Simulation summary

Within r2SCAN, rhombohedral In$_{2}$Sn$_{5}$ (No. 166) is found to have a width of the photon-energy range with hyperbolic dispersion of 0.00 eV and an average interband contribution to Im(ε) in the 800–2500 nm range of 61. Within r2SCAN, tetragonal Sc$_{3}$Cu$_{2}$Cd (No. 123) is found to have a width of the photon-energy range with hyperbolic dispersion of 0.00 eV and an average interband contribution to Im(ε) in the 800–2500 nm range of 17. Mg3AgZn (Pmmn) was studied in r2SCAN, where its width of the photon-energy range with hyperbolic dispersion equals 0.00 eV and its average interband contribution to Im(ε) in the 800–2500 nm range equals 41. hexagonal PdPtAl (No. 194) was studied in r2SCAN, where its width of the photon-energy range with hyperbolic dispersion equals 0.00 eV and its average interband contribution to Im(ε) in the 800–2500 nm range equals 26. tetragonal V$_{7}$Co (No. 139) was studied in r2SCAN, where its width of the photon-energy range with hyperbolic dispersion equals 0.00 eV and its average interband contribution to Im(ε) in the 800–2500 nm range equals 69. Within r2SCAN, trigonal Mo$_{2}$C (No. 164) is found to have a width of the photon-energy range with hyperbolic dispersion of 0.00 eV and an average interband contribution to Im(ε) in the 800–2500 nm range of 37. tetragonal La$_{4}$PTe$_{3}$ (No. 139) was studied in r2SCAN+rVV10, where its width of the photon-energy range with hyperbolic dispersion equals 0.00 eV and its average interband contribution to Im(ε) in the 800–2500 nm range equals 5.2. tetragonal Ti$_{5}$NbSn$_{2}$ (No. 139) was studied in r2SCAN, where its width of the photon-energy range with hyperbolic dispersion equals 0.00 eV and its average interband contribution to Im(ε) in the 800–2500 nm range equals 42. Ag4Au2Sn3 (C2/m) was studied in r2SCAN, where its width of the photon-energy range with hyperbolic dispersion equals 0.00 eV and its average interband contribution to Im(ε) in the 800–2500 nm range equals 42. orthorhombic LiPd$_{2}$AgH$_{2}$ (No. 65) was studied in r2SCAN, where its width of the photon-energy range with hyperbolic dispersion equals 0.00 eV and its average interband contribution to Im(ε) in the 800–2500 nm range equals 4.1. orthorhombic LaIrIn$_{4}$ (No. 63) was studied in r2SCAN, where its width of the photon-energy range with hyperbolic dispersion equals 0.00 eV and its average interband contribution to Im(ε) in the 800–2500 nm range equals 40. Within r2SCAN, orthorhombic La$_{2}$RhIrGa$_{4}$ (No. 38) is found to have a width of the photon-energy range with hyperbolic dispersion of 0.00 eV and an average interband contribution to Im(ε) in the 800–2500 nm range of 31. Within r2SCAN, orthorhombic Zr$_{5}$Pt (No. 65) is found to have a width of the photon-energy range with hyperbolic dispersion of 0.00 eV and an average interband contribution to Im(ε) in the 800–2500 nm range of 60. Pt2Zn3 (C2/m) was studied in r2SCAN, where its width of the photon-energy range with hyperbolic dispersion equals 0.00 eV and its average interband contribution to Im(ε) in the 800–2500 nm range equals 20. Within r2SCAN, monoclinic Ca$_{3}$Pt$_{2}$Zn$_{4}$ (No. 12) is found to have a width of the photon-energy range with hyperbolic dispersion of 0.00 eV and an average interband contribution to Im(ε) in the 800–2500 nm range of 35. rhombohedral Gd$_{2}$Zn$_{17}$ (No. 166) was studied in r2SCAN, where its width of the photon-energy range with hyperbolic dispersion equals 0.00 eV and its average interband contribution to Im(ε) in the 800–2500 nm range equals 49. tetragonal SrPdCuSbAs (No. 129) was studied in r2SCAN, where its width of the photon-energy range with hyperbolic dispersion equals 0.00 eV and its average interband contribution to Im(ε) in the 800–2500 nm range equals 32. orthorhombic Y$_{3}$NiRu (No. 59) was studied in r2SCAN, where its width of the photon-energy range with hyperbolic dispersion equals 0.00 eV and its average interband contribution to Im(ε) in the 800–2500 nm range equals 34. Within r2SCAN, monoclinic La$_{8}$AgSn$_{2}$ (No. 12) is found to have a width of the photon-energy range with hyperbolic dispersion of 0.00 eV and an average interband contribution to Im(ε) in the 800–2500 nm range of 44. monoclinic CaPd$_{2}$Si$_{3}$ (No. 12) was studied in r2SCAN, where its width of the photon-energy range with hyperbolic dispersion equals 0.00 eV and its average interband contribution to Im(ε) in the 800–2500 nm range equals 40. CeRh2As2 (P4/nmm) was studied in r2SCAN, where its width of the photon-energy range with hyperbolic dispersion equals 0.00 eV and its average interband contribution to Im(ε) in the 800–2500 nm range equals 32. RhIr2Zn8 (Immm) was studied in r2SCAN, where its width of the photon-energy range with hyperbolic dispersion equals 0.00 eV and its average interband contribution to Im(ε) in the 800–2500 nm range equals 30. Within r2SCAN, Sc2ZrN2 (R-3m) is found to have a width of the photon-energy range with hyperbolic dispersion of 0.00 eV and an average interband contribution to Im(ε) in the 800–2500 nm range of 41. tetragonal Ba$_{4}$ZnIn (No. 123) was studied in r2SCAN+rVV10, where its width of the photon-energy range with hyperbolic dispersion equals 0.00 eV and its average interband contribution to Im(ε) in the 800–2500 nm range equals 26.